Calculated properties

ZnBe3Mn12Nb8 (space group #10) was studied in DFT (r2SCAN), where its site magnetic moment (max.) equals 2.85 μ_B, its magnetisation μ_0M equals 0.00 T, its abs(P(E_F)) equals 0.00 % and its FM stabilisation energy against the most favourable competing order equals -194.5 meV per magnetic atom. WTeO6 (space group #74) was studied in DFT (r2SCAN), where its calculated density equals 5.18 g cm⁻³, its energy above the convex hull of competing phases equals 27 meV/atom and its cohesion energy equals 5.01 eV per atom. RuTi2Si (space group #166) was studied in DFT (r2SCAN), where its magnetization M equals 0.0 μ_B/atom. Au2CmBr5 (space group #70) was studied in r2SCAN+rVV10, where its calculated density equals 7.01 g cm⁻³, its energy above the convex hull of competing phases equals 39 meV/atom and its cohesion energy equals 3.44 eV per atom. Within DFT (r2SCAN), a (101)-oriented surface of kotoite-type magnesium orthoborate is found to have a VBM depth below vacuum of 6.6 eV. HfGe3 (space group #51) was studied in DFT (r2SCAN), where its mean atomic volume equals 19 Å³ per atom. Within r2SCAN+rVV10, TaAg2XeF11 (space group #15) is found to have a site magnetic moment (max.) of 0.38 μ_B and a magnetisation μ_0M of 0.00 T. PtGeBr4 (space group #2) was studied in r2SCAN+rVV10, where its enthalpy of formation equals -0.5 eV per atom.